Calculated properties

* (101) surface of α-cristobalite SiO2 with 4.9 Q³ silanols/nm², band of the bend of OH bonded to Hf and Zr (the highest in wavenumber of 3 such; one mode per cell) at the reacting site after the step Zr-O-H* + HfCl4 → Zr-O-HfCl3* + HCl (earlier: ZrCl4 binds at O-H and loses Cl as HCl, then H2O replaces the grafted group's Cl with OH, releasing HCl (three times)), cell area 1.6 nm²: DFT-PBEsol (remark: such values missed their lab check in r2SCAN+rVV10; the product may have lower forms) harmonic normal-mode frequency 747 1/cm